Simulation summary

MoH_ads → Mo_ads + H_ads on the (321) surface of molybdenum by optB88-vdW//rev-vdW-DF2 (remark: this method puts whole depositions too far uphill) => reaction energy E_rxn, non-interacting separate adsorbates -0.10 eV
bare Ru(0001), reaction Hf(NEtMe)4 → Hf(NEtMe)3* + NEtMe* (Hf(NEtMe)4 = tetrakis(ethylmethylamido)hafnium) at a full inhibitor layer of ethanol (bound by EtOH → C2H5O* + ½ H2; 5.7 per nm²), less one molecule per cell,, 1.57 nm² cell by optB88-vdW//r²SCAN+rVV10 (remark: not checked against measurements; a product has no bond to the surface, and might desorb; includes a rearrangement of the surface; the inhibitors move aside, over an unknown barrier) => final-state energy with products adsorbed, relative to reactants at infinite separation -1.37 eV
elementary step WHF5* + H* → WF5* + H2* on W(110) by RPBE//rev-vdW-DF2 (remark: this method puts whole depositions too far uphill) => reaction energy E_rxn, non-interacting separate adsorbates -0.25 eV
α-cristobalite SiO2(101) with 4.9 single silanols per nm², reaction Mg-O-H* + HfCl4 → Mg-O-HfCl3* + HCl (next cycle's ligand exchange; following O-H* + MgCp2 → O-Mg(C5H5)* + CpH and then O-Mg(C5H5)* + H2O → O-Mg(OH)* + CpH; the grafted Mg is bonded to two O and one OH of the surface), 1.63 nm² cell by rev-vdW-DF2//r²SCAN+rVV10 (remark: not checked against measurements; the reference surface relaxed to a lower form) => energy change from the separated reactants to the separated products, at the energetically preferred site found -0.15 eV
amorphous HfO2 with 6.7×10¹⁴ OH/cm², reaction O-H* + Hf(MeCp)2Me2 → O-Hf(MeCp)Me2* + MeCpH (Hf(MeCp)2Me2 = dimethylbis(methylcyclopentadienyl)hafnium) at a full inhibitor layer of butanethiol (bound by BuSH + OH* → C4H9S* + H2O; 3.3 per nm²), cell footprint 1.19 nm² by optB88-vdW//r²SCAN+rVV10 (remark: not checked against measurements; a surface atom is drawn up, over an unknown barrier; one patch of a glass that a learned potential made; the separated products may be too high) => reaction energy from the separated reactants to the separated products 0.83 eV
ligand dissociation step on Rh(111) (BH2OC(CF3)(CHC(CF3)(O))* → hfac* + BH2*), hfac: hexafluoroacetylacetonate by optB88-vdW//rev-vdW-DF2 (remark: not checked against measurements; a bond is so stretched that an adsorbate may be little more than its pieces) => reaction energy E_rxn, non-interacting separate adsorbates 0.16 eV
H-transfer step from adsorbed CHC(CF3)O to the Ir(111) surface, CHC(CF3)O* → CC(CF3)O* + H* by optB88-vdW//rev-vdW-DF2 (remark: not checked against measurements) => reaction energy E_rxn, non-interacting separate adsorbates 0.19 eV
Si(100)-2×1 with the dangling bond of every dimer atom saturated by one F, etch step (*Si)2(*SiF)SiF + HF(g) → (*Si)2SiF2 + *SiHF (HF breaking the Si-Si dimer bond; doped with As; As in place of a subsurface Si, two bonds from the site), computational cell spanning 1.18 nm² in the surface plane by RPBE//r²SCAN+rVV10 (remark: not checked against measurements; a state is metallic, and so sensitive to the k-mesh; for very heavy doping, and the dopant's effect is uncertain by about 0.1 eV) => ΔE_rxn from isolated reactants to product -0.81 eV